DFT results

* CuMg(SO4)F (space group P-1): HSE theoretical least direct gap 4.22 eV
* ordered In₀.₅Al₀.₅SiSe₃ (space group P4/mbm): HSE theoretical least direct gap 1.60 eV
* Cd3SiO5 (space group P4/nmm): HSE theoretical least direct gap 2.52 eV
* HgBa₂Te₂ (space group P4/nmm): HSE theoretical least direct gap 1.76 eV